DFT results

Calculations on nickel incorporated on the gallium sublattice in luzonite-type Ga3AlAs4 (alloy with an ordered atomic arrangement) with r²SCAN with HSE06 band edges (remark: this method missed its lab check on levels) yield a ZPL energy for electron capture by the 0 charge state of 1.11 eV.

Calculations on a complex of yttrium incorporated on the hafnium sublattice and an interstitial copper atom in baddeleyite-type HfO2 (charge +1, spin 1/2, about C1 symmetry, nucleus: Cu with 4 O at 1.90 to 1.92 Å and 2 Hf at 2.55 Å, part of the defect and with the most spin) with r²SCAN on HSE06 geometries (remark: not checked against measurements) yield a copper-63 quadrupolar coupling constant of 8.66 MHz.

With r²SCAN-D4//ωB97X-D3(BJ), we obtain for gaseous MnCp(CO)2(OH2) (name: aquadicarbonyl(cyclopentadienyl)manganese) (remark: not checked against measurements) a VIE of 6.84 eV and a vertical detachment energy of the anion (weakly bound fragments) of 2.19 eV.

With LDA, we obtain for polar orthorhombic Hf0.5Zr0.5O2 (Pca2₁) with N on 3.12% of anion sites, charge-compensated by vacancies on 1.56% of O sites (ε_biax = -2%, (001) film, one Hf16Zr16O61N2 SQS, monodomain, axes: 1 long, 3 along P (P = 0 in fluorite)) (remark: not checked against measurements) an e31 of -0.42 C m⁻², an e32 of -1.47 C m⁻², an e15 of 0.06 C m⁻² and an e24 of 0.86 C m⁻².

With r²SCAN+rVV10//rev-vdW-DF2, we obtain for the reaction Ru(acac)2(CO)2* + O* → Ru(acac)(CO)2* + CH3C(O)2CHC(CH3)O* on Ru(0001) precovered with 7.5 O per nm² (1.59 nm² cell, acac: acetylacetonate) (remark: the same calculation in rev-vdW-DF2 missed its lab check on clean surfaces' barriers; the barrier may be too low, as DFT didn't follow the whole path; DFT didn't follow the whole path) an Ea relative to separately adsorbed reactants of 2.36 eV.

Calculations on the 14 Zn atoms in amorphous phase of In-Ga-Zn-O with 3:1:1 cation stoichiometry (melt-quench model no. 6, without defects) with HSE06 on r²SCAN geometries (remark: such values missed their lab check; a learned potential made the glass) yield a site-averaged absolute value of C_Q for ⁶⁷Zn (all Zn sites) of 21.6 MHz and a mean absolute ⁶⁷Zn quadrupolar coupling constant C_Q over the 11 sites coordinated by 4 O atoms of 19.3 MHz.

With HSE, we obtain for a complex of hafnium incorporated on the aluminum sublattice and nitrogen incorporated on the oxygen sublattice in theta-Al2O3 (C2/m, No. 12) (energetically preferred configuration in each charge state) (remark: not checked against measurements) a (0/1-) level relative to the valence band maximum of 6.17 eV, a d(ET − EV)/dp, 0/-1 level of 9 meV/GPa and a pressure coefficient of the (0/-1) transition level relative to the conduction band, as depth below the CBM of 37 meV/GPa.

Calculations on an In atom (bonded to 5 O; 2.22 Å from the defect) at an O vacancy (charge +2; the missing O was bonded to 4 In; nearest metals In at 2.1 Å, In at 2.2 Å, In at 2.2 Å, In at 2.2 Å and Ga at 3.4 Å) in amorphous In-Ga mixed oxide with a molar In-to-Ga ratio of 1:1 with HSE06 on r²SCAN geometries (remark: such values missed their lab check, which had only other elements; a learned potential made the glass) yield an indium-115 quadrupolar coupling C_Q of 177 MHz.